Simulation summary

Q: What does r2SCAN+rVV10 give for Bi2RhNbHf4 [#140]?
A: The magnetic moment is 0.0 μB/atom.

Q: What does r2SCAN give for a (10-1)-oriented surface of RhOs3SrB4 [#7]?
A: The surface energy is 1.8 J/m2.

Task: estimate the r2SCAN result for the (11-26) surface of Y2ZrBeB5 [P-6m2].
Answer: surface energy 2.0 J/m2

Task: estimate the r2SCAN result for ScNb2MoC3H [#160].
Answer: density 6.84 g/cm³, energy above competing phases 60 meV/atom, cohesive energy 6.52 eV/atom and states at Fermi level 0.35 per eV per atom